r2SCAN on r2SCAN+rVV10 geometries predicts that the adsorbed product of the step O-H* + O-Hf(C5H5)(NMe2)2* → (O)2Hf(C5H5)(NMe2)* + HNMe2 (earlier: HfCp(NMe2)3 binds at O-H and loses NMe2 as HNMe2) on OH-terminated m-ZrO2(001) (7.5 bridging OH nm⁻²) (coverage 0.93 per nm²) (remark: the product may have lower forms) has a shift of the vacuum level by the adsorbate (relative to the adsorbate-free surface) of -0.42 eV.
r2SCAN on r2SCAN+rVV10 geometries predicts that intact adsorbed BuNH2 on (OH + H)/Si(100)-(2×1) (one pair per dimer, all OH on one side of the row) (coverage 0.85 per nm²) (remark: the surface is metastable, as it has a lower form) has a shift of the vacuum level by the adsorbate (relative to the adsorbate-free surface) of -0.14 eV.
r2SCAN on r2SCAN+rVV10 geometries predicts that intact adsorbed CO on clean (001)-oriented monoclinic HfO2 surface (coverage 0.95 per nm²) (remark: the surface is metastable, as it has a lower form; a bond of the surface opens) has a shift of the vacuum level by the adsorbate (relative to the adsorbate-free surface) of 0.25 eV.
r2SCAN on r2SCAN+rVV10 geometries predicts that intact adsorbed Ti(OMe)4 on (0001)-oriented α-Al2O3 with its surface hydroxylated to 15.3 bridging OH per nm² (coverage 0.73 per nm²) has a shift of the vacuum level by the adsorbate (relative to the adsorbate-free surface) of -0.19 eV.
r2SCAN on r2SCAN+rVV10 geometries predicts that reacted XeF2 (split into Xe (with no bond to the surface) and 2 × F (on Mg)) on clean MgO(100) slab (coverage 0.71 per nm²) (remark: other products may be lower) has a shift of the vacuum level by the adsorbate (relative to the adsorbate-free surface) of 0.49 eV.
r2SCAN on r2SCAN+rVV10 geometries predicts that the adsorbed product of the step O-SiH2(NEt2)* → O-SiH2(NHEt)* + CH2=CH2 (earlier: SiH2(NEt2)2 binds at O-H and loses NEt2 as HNEt2) on amorphous SiO2 bearing 4.1 OH groups per square nanometer (coverage 0.69 per nm²) (remark: one small patch, and a learned potential made the glass; the surface is metastable, as it has a lower form; the product may have lower forms) has a shift of the vacuum level by the adsorbate (relative to the adsorbate-free surface) of 0.17 eV.
r2SCAN on r2SCAN+rVV10 geometries gives reacted XeF2 (split into Xe (on La) and 2 × F (on La)) on pristine hexagonal La2O3(0001) (coverage 0.83 per nm²) (remark: other products may be lower) a shift of the vacuum level by the adsorbate (relative to the adsorbate-free surface) of -0.15 eV.
r2SCAN on r2SCAN+rVV10 geometries predicts that intact adsorbed BH3 on H:Si0.5Ge0.5(100)-(2×1) with both atoms of every dimer singly H-terminated (coverage 0.82 per nm²) (remark: one random arrangement of the alloy) has a shift of the vacuum level by the adsorbate (relative to the adsorbate-free surface) of 0.23 eV.